| Formula | System | Method | Remark | log10 uptake-rate ratio, Ru(0001) over HfO2, at 150 °C (lower bound) | log10 uptake-rate ratio, Ru(0001) over HfO2, at 250 °C (lower bound) | log10 uptake-rate ratio, Ru(0001) over HfO2, at 350 °C (lower bound) | Upper bound on log10 of the uptake-rate ratio, Ru(0001) to HfO2, at 150 °C | Upper bound on log10 of the uptake-rate ratio, Ru(0001) to HfO2, at 250 °C | Upper bound on log10 of the uptake-rate ratio, Ru(0001) to HfO2, at 350 °C |
|---|---|---|---|---|---|---|---|---|---|
| clean (0001) surface of ruthenium in comparison with amorphous HfO2 bearing 6.7 OH per square nanometer | initial uptake of tetrakis(tert-butoxo)hafnium after the inhibitor acetylacetone (enol) (100 Pa; a full layer wherever it stays), 10 Pa precursor partial pressure | transition-state theory on optB88-vdW//r2SCAN+rVV10 (no better than guessing on published processes) | r2SCAN+rVV10 missed its lab check on sticking probabilities; first steps on ideal surfaces, not a film's selectivity; one patch of a glass that a learned potential made; the limits are for a further step that takes 1 s or no time; this approach missed its lab check on selectivity; uptake on HfO2 may be too low | 29.4 | 24.6 | 21.3 | 39.6 | 32.8 | 28.2 |